DFT results

Q: What does r2SCAN give for the IrScSr2O6 (001) surface (C2/m, No. 12) (top layer half a plane of Sc, then O)?
A: The tensile surface stress τ averaged over in-plane directions is -0.3 N/m.

Q: What does r2SCAN give for the TiGeSi (010) surface (Fdd2, No. 43) (top layer TiGeSi, then TiGeSi)?
A: The tensile surface stress τ averaged over in-plane directions is 2.6 N/m.

Q: What does r2SCAN give for the CdY2Ge2 (110) surface (P4/mbm, No. 127) (top layer half a plane of Cd, then Y)?
A: The tensile surface stress τ averaged over in-plane directions is 1.1 N/m.

Q: What does r2SCAN give for the (111) surface of Nb3Rh (Pm-3n) (ending in half a plane of Rh over 3 Nb)?
A: The tensile surface stress τ averaged over in-plane directions is 2.7 N/m.

Task: estimate the r2SCAN+rVV10 result for the (101) surface of SrZnBi2 (I4/mmm) (ending in half a plane of Bi over Bi and Zn).
Answer: tensile surface stress τ averaged over in-plane directions 0.6 N/m

Task: estimate the r2SCAN result for the rutile niobium dioxide (001) surface (top layer NbO2, then NbO2).
Answer: tensile surface stress τ averaged over in-plane directions 2.1 N/m

Task: estimate the r2SCAN result for the MnLaSiN (001) surface (P4/nmm, No. 129) (top layer N, then La).
Answer: tensile surface stress τ averaged over in-plane directions 2.9 N/m

Q: What does r2SCAN give for the D03 GaFe3 (100) surface (top layer half a plane of Fe, then FeGa)?
A: The tensile surface stress τ averaged over in-plane directions is 1.3 N/m.

Task: estimate the r2SCAN result for the Mn5Ge3 (10-12) surface (P6_3/mcm, No. 193) (top layer Ge, then Mn).
Answer: tensile surface stress τ averaged over in-plane directions 0.2 N/m

Q: What does r2SCAN give for the (100) surface of LaNi2In (Pmma) (ending in half a plane of Ni over LaNiIn)?
A: The tensile surface stress τ averaged over in-plane directions is 0.9 N/m.

Q: What does r2SCAN give for the Pd2LaO4 (001) surface (I4_1/a, No. 88) (top layer half a plane of La, then 2 O)?
A: The tensile surface stress τ averaged over in-plane directions is -0.4 N/m.

Q: What does r2SCAN give for the GaIr2LaSi (100) surface (P4/nmm, No. 129) (top layer GaIr2LaSi, then GaIr2LaSi)?
A: The tensile surface stress τ averaged over in-plane directions is 2.3 N/m.

Q: What does r2SCAN give for the Mo3W (100) surface (P4/mmm, No. 123) (top layer half a plane of Mo, then WMo)?
A: The tensile surface stress τ averaged over in-plane directions is 2.7 N/m.

Q: What does r2SCAN give for the CoTa4P (001) surface (P4/mcc, No. 124) (top layer half a plane of CoP, then 4 Ta)?
A: The tensile surface stress τ averaged over in-plane directions is 2.2 N/m.

Q: What does r2SCAN give for the ZnPt3Ni2 (103) surface (P4/mmm, No. 123) (top layer ZnPt3Ni2, then ZnPt3Ni2)?
A: The tensile surface stress τ averaged over in-plane directions is 2.4 N/m.

Task: estimate the r2SCAN+rVV10 result for the C6H4Cl3CsN2O3 (001) surface (P2_1/m, No. 11) (top layer Cl (out of HCl), then Cl, C, C, H (out of HCl) and N).
Answer: tensile surface stress τ averaged over in-plane directions 0.0 N/m

Task: estimate the r2SCAN result for the (10-11) surface of D019 Co3Pt (P63/mmc) (ending in 2 Co over CoPt).
Answer: tensile surface stress τ averaged over in-plane directions 1.9 N/m

Q: What does r2SCAN give for the AuPt3Mg4 (101) surface (P4/mmm, No. 123) (top layer half a plane of Pt, then Mg and Pt)?
A: The tensile surface stress τ averaged over in-plane directions is 1.3 N/m.

Q: What does r2SCAN give for the (0001) surface of BaCu2Si (R-3m) (ending in half a plane of Ba over Cu)?
A: The tensile surface stress τ averaged over in-plane directions is 0.9 N/m.

Task: estimate the r2SCAN result for the anti-post-perovskite V3PN (100) surface (top layer V3PN, then V3PN).
Answer: tensile surface stress τ averaged over in-plane directions 0.0 N/m

Q: What does r2SCAN give for the (10-11) surface of scandium trialuminide (ScAl3) (R-3m, No. 166) (top layer half a plane of ScAl, then Sc)?
A: The tensile surface stress τ averaged over in-plane directions is 1.5 N/m.

Q: What does r2SCAN+rVV10 give for the (010) surface of SrSnS2 (P21/c) (ending in SrSnS over S)?
A: The tensile surface stress τ averaged over in-plane directions is 0.4 N/m.

Task: estimate the r2SCAN result for the (001) surface of D022 VPt3 (I4/mmm) (ending in half a plane of Pt over VPt).
Answer: tensile surface stress τ averaged over in-plane directions 3.0 N/m

Task: estimate the r2SCAN result for the PdSrP (0001) surface (P6_3/mmc, No. 194) (top layer half a plane of Sr, then PdP).
Answer: tensile surface stress τ averaged over in-plane directions 0.0 N/m

Q: What does r2SCAN+rVV10 give for the (100) surface of Y5Sb4S (I4/m) (ending in half a plane of YS over YSb)?
A: The tensile surface stress τ averaged over in-plane directions is 0.6 N/m.

Q: What does r2SCAN give for the AgTlSe (100) surface (Pnma, No. 62) (top layer half a plane of Tl, then AgSe, AgSe and 2 Tl)?
A: The tensile surface stress τ averaged over in-plane directions is 0.6 N/m.

Task: estimate the r2SCAN+U result for the VZrF6 (100) surface (Fm-3m, No. 225) (top layer half a plane of F, then ZrVF4, 2 F and ZrVF4).
Answer: tensile surface stress τ averaged over in-plane directions 0.2 N/m

Q: What does r2SCAN give for the (103) surface of ZrNb2C2 (Immm) (ending in Nb over ZrC2)?
A: The tensile surface stress τ averaged over in-plane directions is 2.9 N/m.

Task: estimate the r2SCAN result for the TiAlLa3S7 (11-20) surface (P6_3, No. 173) (top layer La, then LaS2).
Answer: tensile surface stress τ averaged over in-plane directions 0.3 N/m

Q: What does r2SCAN+rVV10 give for the La5Sb3 (10-10) surface (P6_3/mcm, No. 193) (top layer Sb, then La)?
A: The tensile surface stress τ averaged over in-plane directions is 1.2 N/m.

Task: estimate the r2SCAN+rVV10 result for the vacancy-ordered double perovskite cesium tellurium bromide (111) surface (top layer CsBr3, then Te).
Answer: tensile surface stress τ averaged over in-plane directions 0.0 N/m

Task: estimate the r2SCAN+rVV10 result for the ZnCdTe2 (112) surface (P-4m2, No. 115) (top layer Te, then CdZn).
Answer: tensile surface stress τ averaged over in-plane directions 0.4 N/m